When the (100) surface of YNi4Sb2 (yttrium nickel antimonide) [P42/mnm, No. 136] (7.4 Å slab) is calculated with optPBE-vdW, the density of states within about 0.2 eV of the Fermi level is 1.258 states/eV per atom. We ran PBEsol on the (101) surface of Fe8Si (iron silicide) [I4/mmm, No. 139] (9.3 Å slab) and found that its surface energy is 3.29 J/m². We ran PET-MAD-S 1.6 (machine-learned potential) on MgCuP (magnesium copper phosphide) [P63/mmc, No. 194] and found that its bulk modulus is 89 GPa. When tungsten replacing silicon (W_Si) (site 4 of 8) in 24R-silicon carbide (with 12.5% tungsten) is calculated with vdW-DF2, the largest spin moment on one atom is 0.000 μB. When HfCo2Ga [P63/mmc] is calculated with HSE06, the energy of formation is -0.07 eV per atom. We ran HSE06 on copper(III) oxide [Fdd2, No. 43] and found that its computed smallest direct gap is 1.556 eV. When a BeZn2Se2Te(11-20) slab [P3m1, No. 156] (6.0 Å slab) is calculated with PBEsol, the electron affinity is 3.95 eV. When an ordered Cd0.8Hg0.2S0.6Te0.4(010) slab [Cm, No. 8] (6.5 Å slab) is calculated with SCAN+rVV10 (remark: doubtful: it includes the strain energy of another functional's geometry), the surface energy is 0.42 J/m².